{"formula": "TlNbO4", "sg": "P2/c", "xc": "HSE06", "average distance from the Tl site to its 6 nearest neighbors [Å]": 2.257}
{"formula": "Li5TlO4", "sg": "P2/m", "xc": "HSE06", "average distance from the Tl site to its 6 nearest neighbors [Å]": 2.302}